First-principles data

[r2SCAN+D3(BJ)] P2Te3 (C2/m): avg. NN distance at the P site (6 neighbors) = 2.791 Å
[PBEsol] In5AlP3Sb3 (Amm2), on the lattice of In5AlAs3Sb3 (remark: doubtful: a control may not isolate what it is meant to, or may not be quite as described): avg. NN distance at the P site (6 neighbors) = 2.845 Å
[r2SCAN] Pb4PSbBr2 (P2/m): avg. NN distance at the P site (6 neighbors) = 2.945 Å
[rev-vdW-DF2] Ag2PF8 (C2/m): avg. NN distance at the P site (6 neighbors) = 1.636 Å
[r2SCAN] La5ScP6 (C2/m): avg. NN distance at the P site (6 neighbors) = 2.979 Å
[r2SCAN+D3(BJ)] Te2AsPCl2 (Cm): avg. NN distance at the P site (6 neighbors) = 2.795 Å
[r2SCAN] Sc4SnPTe2 (P2/m): avg. NN distance at the P site (6 neighbors) = 2.709 Å